Computed values

film of magnesium fluoride (101) (P4₂/mnm) on germanium monosulfide (100) (Pnma) / r2SCAN+rVV10 with HSE06 band edges / hole barrier from MgF₂ into GeS -5.55 eV / electron barrier from GeS into MgF₂ 2.39 eV
P-3m1 SnS2(0001) on P42/mmc PtS(110) / r2SCAN+rVV10 with HSE06 band edges / hole barrier from SnS₂ into PtS -1.80 eV / electron barrier from PtS into SnS₂ -1.09 eV
film of calcium hexafluoroplatinate (01-12) (R-3) on HZO(102) (P2₁) [ferroelectric hafnia (210)] / r2SCAN+rVV10 with HSE06 band edges / hole barrier from CaPtF₆ into HfZrO₄ -1.19 eV / electron barrier from HfZrO₄ into CaPtF₆ -2.27 eV
film of antimony trisulfide (100) (Pnma) on lanthanum oxide (110) (Ia-3) / r2SCAN+rVV10 with HSE06 band edges / hole barrier from Sb₂S₃ into La₂O₃ 1.04 eV / electron barrier from La₂O₃ into Sb₂S₃ -2.08 eV
film of beryllium fluoride (10-10) (P3₁21) on zinc antimonate (101) (P4₂/mnm) / r2SCAN+rVV10 with HSE06 band edges / hole barrier from BeF₂ into ZnSb₂O₆ -2.93 eV / electron barrier from ZnSb₂O₆ into BeF₂ 5.32 eV
Fm-3m Ar(110) on Cmc21 Bi2SiO5(100) / r2SCAN+rVV10 with HSE06 band edges / hole barrier from Ar into Bi₂SiO₅ -2.87 eV / electron barrier from Bi₂SiO₅ into Ar 3.80 eV
film of titanium dioxide (100) (P4₂/mnm) on germanium selenide (100) (Pnma) / r2SCAN+rVV10 with HSE06 band edges / hole barrier from TiO₂ into GeSe -2.74 eV / electron barrier from GeSe into TiO₂ -0.700 eV
film of gallium fluoride (01-12) (R-3c) on zinc diphosphide (001) (P4₃2₁2) / r2SCAN+rVV10 with HSE06 band edges / hole barrier from GaF₃ into ZnP₂ -5.20 eV / electron barrier from ZnP₂ into GaF₃ 0.436 eV
Fm-3m MgO(100) on I-42d AgGaS2(101) / r2SCAN+rVV10 with HSE06 band edges / hole barrier from MgO into AgGaS₂ -2.02 eV / electron barrier from AgGaS₂ into MgO 2.40 eV
P4/nmm PbClF(001) on R-3m RbYS2(0001) / r2SCAN+rVV10 with HSE06 band edges / hole barrier from PbClF into RbYS₂ -4.18 eV / electron barrier from RbYS₂ into PbClF -3.11 eV
R-3c TeO3(10-11) on I4/mmm Ca4Sb2O(001) / r2SCAN+rVV10 with HSE06 band edges / hole barrier from TeO₃ into Ca₄Sb₂O -3.10 eV / electron barrier from Ca₄Sb₂O into TeO₃ -1.32 eV
film of potassium hexafluorosilicate (111) (Fm-3m) on platinum tetrafluoride (100) (Fdd2) / r2SCAN+rVV10 with HSE06 band edges / hole barrier from K₂SiF₆ into PtF₄ 1.17 eV / electron barrier from PtF₄ into K₂SiF₆ 8.07 eV
film of strontium oxide (100) (Fm-3m) on zirconia(001) (P4₂/nmc), coincidence cell 2 / r2SCAN+rVV10 with HSE06 band edges / hole barrier from SrO into ZrO₂ 2.40 eV / electron barrier from ZrO₂ into SrO 1.48 eV
film of barium fluoride (110) (Fm-3m) on MgTe₂O₅(001) (Pbcn) / r2SCAN+rVV10 with HSE06 band edges / hole barrier from BaF₂ into MgTe₂O₅ -3.45 eV / electron barrier from MgTe₂O₅ into BaF₂ 2.11 eV
P-3m1 MgCl2(0001) on R-3m Ca2Pt3O8(0001) / r2SCAN+rVV10 with HSE06 band edges / hole barrier from MgCl₂ into Ca₂Pt₃O₈ -4.73 eV / electron barrier from Ca₂Pt₃O₈ into MgCl₂ -0.690 eV
Fm-3m SrO(100) on I4/mmm BaO2(001), fit 2 / r2SCAN+rVV10 with HSE06 band edges / hole barrier from SrO into BaO₂ 0.301 eV / electron barrier from BaO₂ into SrO 1.22 eV